We ran PBEsol on BIn₄P₄Sb (space group R3m, rhombohedral) (under an applied pressure of 3 GPa) and found that its volume is 23 Å³/atom.
We ran LDA on Ta3VNb2Ru2 (space group Fmmm) and found that its density of states within about 0.4 eV of the Fermi level is 0.639 states/eV per atom.
We ran HSE06 on Ag₂CuRu (space group P4mm, tetragonal) (remark: without LO-TO splitting) and found that its top optical phonon is 212 cm-1.
When IrLaNi (space group Imma, orthorhombic) is calculated with HSEsol, the calculated band gap is 0.0 eV.
We ran PBEsol on LaO₆Ra₂Sb (space group R-3, rhombohedral) and found that its static permittivity is 26.
We ran r2SCAN on F₆RhY (space group R-3, rhombohedral) (remark: doubtful) and found that its hole mass (harmonic mean over directions) is 4.802 m_e.
We ran PET-MAD-S 1.6 (machine-learned potential) on Br₃PSr₃ (space group Pm-3m, cubic) and found that its bulk modulus is 32 GPa.
We ran r2SCAN on Rb2ZnSnTe4 (space group I-42m) and found that its lowest optical phonon at the zone centre (negative if imaginary) is 47.62 cm⁻¹.